Calculated properties

Task: estimate the PBE result for Sc₂Cu (I4/mcm, tetragonal).
Answer: maximum local magnetic moment 0.27 μ_B, μ_0M_s 0.21 T, absolute spin polarisation at the Fermi level 4 % and min(E_non-FM) − EFM 14 meV per magnetic atom

Task: estimate the r2SCAN result for U2Ni2Bi (P4/mbm).
Answer: atomic volume 20.6 Å³/atom

Q: What does r2SCAN+rVV10 give for K₂LaBiSe₄ (C2, monoclinic)?
A: The atomic volume is 31.0 Å³/atom.

Q: What does r2SCAN+U give for K₃CeF₆ (P2₁/c, monoclinic)?
A: The atomic volume is 19.6 Å³/atom.

Q: What does r2SCAN+U+rVV10 give for CsBaCrF₅ (I4/mmm, tetragonal)?
A: The formation enthalpy is -3.31 eV per atom.

Task: estimate the PBEsol+U+V result for CsFeO₂ (I-42d, tetragonal) (element: Fe).
Answer: mean U_LR 6.60 eV, mean linear-response V (metal–ligand) 1.78 eV and fraction of d character at the top of the valence band in PBEsol+U+V 13 %

Q: What does r2SCAN+rVV10 give for Bi₃O₄Br (P4/mmm, tetragonal)?
A: The formation enthalpy is -1.35 eV per atom.

Q: What does r2SCAN give for BaAuBO₃ (C2/c, monoclinic)?
A: The theoretical energy band gap is 2.30 eV.

Task: estimate the r2SCAN result for Cs2SF6 (Fm-3m).
Answer: theoretical energy band gap 4.19 eV

Task: estimate the r2SCAN result for Na₃Al₅O₉ (P-3m1, trigonal).
Answer: formation enthalpy -2.86 eV per atom

Q: What does PBE give for TlCrCl₃ (C2/c, monoclinic)?
A: The maximum local magnetic moment is 3.28 μ_B, the μ_0M_s is 0.00 T and the min(E_non-FM) − EFM is -51 meV per magnetic atom.

Measurements on MgS (Fm-3m) find a density of 2.7 g/cm³ and a cohesive energy of 739 kJ/mol (heats of formation).
Q: What does r2SCAN give for rocksalt magnesium sulphide (Fm-3m, cubic)?
A: The mass density is 2.66 g/cm³, the E_hull (compound itself excluded from the hull) is -842 meV per atom and the cohesive energy is 4.01 eV per atom.

Task: estimate the r2SCAN result for AgMgAlF6 (Imma).
Answer: magnetic moment 0.00 μB/atom

Task: estimate the r2SCAN result for FeCo₆Cu (R-3m, rhombohedral).
Answer: formation enthalpy 0.03 eV per atom

Task: estimate the r2SCAN+rVV10 result for LiTlSnF₆ (P312, trigonal).
Answer: bulk elastic modulus 34 GPa

Task: estimate the r2SCAN+U result for BeV₂O₆ (I4₁22, tetragonal) (no spin).
Answer: formation enthalpy -2.30 eV per atom